DFT results

1. Nb2MoSe6 (space group C2/m): rVV10 volume 22.6 Å³ per atom
2. Ag2HgSnS2Se2 (space group P1): HSE06 volume 26.5 Å³ per atom
3. Sc6As2PSb3 (space group C2/m): HSE06 volume 22.4 Å³ per atom
4. BaCaSb (space group P4/nmm): LDA volume 34.2 Å³ per atom
5. HfNb2P (hafnium niobium phosphide) (space group Cmcm): PET-OMat-S (machine-learned potential) volume 17.6 Å³ per atom
6. B2 Mo0.5W0.5 (space group Pm-3m): SevenNet-0 (machine-learned potential) volume 16.1 Å³ per atom
7. MgHf3N (magnesium hafnium nitride) (space group R-3m): PBEsol volume 17.3 Å³ per atom
8. CdHg2Zn3Te6 (cadmium mercury zinc telluride) (space group P31m): PBEsol volume 31.1 Å³ per atom
9. ordered Hf0.5Ti1.5CrIr (space group I4mm): MACE-MPA-0 (machine-learned potential) volume 15.0 Å³ per atom
10. Pb2Ge5Se5Te2 (space group Imm2): PBEsol volume 25.1 Å³ per atom
11. Ca5ZnIn4 (space group P4/mmm): r2SCAN volume 27.5 Å³ per atom
12. FePd2Cu intermetallic (space group P4/mmm): PBEsol volume 13.1 Å³ per atom
13. FeIr2Al4 intermetallic (space group P4/mmm): PBEsol volume 14.3 Å³ per atom
14. Hf2NiSi3 (space group Fmmm): PBEsol volume 15.2 Å³ per atom
15. HfNi8 intermetallic (space group I4/mmm): PBEsol volume 11.3 Å³ per atom
16. AgZnGaSe3 (silver zinc gallium selenide) (space group Cm): HSE06 volume 24.5 Å³ per atom